First-principles data

- WReO6, two-dimensional (2D) nanosheet: GGA-PBE (remark: doubtful) WF 5.71 eV
- Ta3NbSe8, two-dimensional (2D) nanosheet: GGA-PBEsol WF 4.82 eV
- MoS2, two-dimensional (2D) nanosheet, strained -0.5% along both in-plane axes: r2SCAN+rVV10 WF 5.90 eV
- C, two-dimensional (2D) nanosheet: r2SCAN meta-GGA (remark: doubtful) WF 4.27 eV
- RuOCl2, sheet, -1% biaxial strain in its plane: GGA-PBE WF 5.63 eV
- CrNbSe4, two-dimensional (2D) nanosheet: r2SCAN meta-GGA WF 5.28 eV
- InNbS3, sheet, +1.5% biaxial strain in its plane: GGA-PBE (remark: doubtful) WF 4.23 eV
- Ta2SiSe2, two-dimensional (2D) nanosheet, constrained to the Ta2SiS2 lattice: PBE+rVV10L WF 4.70 eV
- SnMoSe4, two-dimensional (2D) nanosheet, in-plane uniaxial ε = +2.4%, ⊥ shortest lattice translation: DFT-LDA WF 5.42 eV
- VS2, two-dimensional (2D) nanosheet, strained +1.6% along both in-plane axes: r2SCAN meta-GGA (remark: doubtful: a missing or small moment may come from starting with too little spin, or none) WF 5.66 eV
- MoSSe, two-dimensional (2D) nanosheet: r2SCAN meta-GGA (remark: doubtful) WF 5.14 eV
- HfTaSe2Te2, two-dimensional (2D) nanosheet: GGA-PBE (remark: doubtful) WF 4.36 eV
- ZrTe2, two-dimensional (2D) nanosheet: GGA-PBE WF 4.81 eV
- NbTeSe, two-dimensional (2D) nanosheet: HSEsol (remark: doubtful: this k-mesh is coarse for a metal) WF 4.91 eV
- FeBiSbTe4, two-dimensional (2D) nanosheet: GGA-PBE WF 4.42 eV
- MnS2, sheet: DFT-LDA (remark: not the ground state) WF 5.84 eV